BaLa2ZnS5 (I4/mcm) by r2SCAN+rVV10 => binding energy of a hydrogen-like donor 25.7 meV, orbital radius of a hydrogen-like donor 14.1 Å, static permittivity that screens a point charge 19.6
monoclinic ScSb₁₅Br₄₈(110) surface (Cm, #8) by r2SCAN+rVV10 => surface energy 0.19 J/m2
tetragonal FeCo₄ (I4/m, #87) by DFT (r2SCAN) => surface energy of the lowest termination of the easiest face 2.43 J/m², work function of the lowest termination of the easiest face 4.85 eV
orthorhombic K₂MoF₅ (Pnma, #62) by r2SCAN+rVV10 => bulk modulus 33 GPa
lithium niobate-type MgTiO₃ by hybrid DFT (HSE06) => calculated least direct gap 5.32 eV; vs experiment: MgTiO3 (R-3): band gap = 3.7 eV (298 K)
orthorhombic MgMnSiO₄ (Pnma, #62) by r2SCAN+U => bulk modulus 129 GPa
In2SiS4 (C2/m) by DFT (r2SCAN) => net moment 0.00 μB/atom
CaLa8Ir4 (C2/m), (100) surface by DFT (r2SCAN) => work function 2.63 eV